Computed values

| Crystal | Symmetry | Case | Functional | ε_⊥ (normal to the (11-20) plane) [%] |
|---|---|---|---|---|
| CaFCl | P63/mmc | +2% biaxial strain in the (11-20) plane | PBE | -2.044 |
| Sn2Mo2SSe7 | P3m1 | -0.8% biaxial strain in the (11-20) plane | rev-vdW-DF2 | 0.435 |
| YAl5N6 | P3m1 | +1.5% (11-20) biaxial strain | PBE | -0.877 |
| NaAg2Br2I | P3m1 | +3% biaxial strain in the (11-20) plane | PBEsol | -3.159 |